Bi4W2TeO15 [C2/c], neutral O vacancy, O-rich | r²SCAN+U | ΔE_f 1.7 eV
Ti₂FeAl₃ [R-3m] | r2SCAN meta-GGA | maximum local magnetic moment 2.37 μ_B | magnetization 0.19 T | magnitude of the spin polarisation P at the Fermi energy 24 % | ferromagnetic stabilization energy relative to the lowest competing magnetic order 22 meV per magnetic atom
ordered Li₄GeTe₀.₅Se₃.₅ [Pm] | derived from HSE06, and from the study of doping limits (r²SCAN+rVV10, against HSE06's band edges) | doping-limit window width 1.23 eV
(0 0 1) PtRuP₈F₂₄ surface [Amm2] | r²SCAN+rVV10 (remark: perhaps lowered by a distortion) | specific surface energy 0.2 J m-2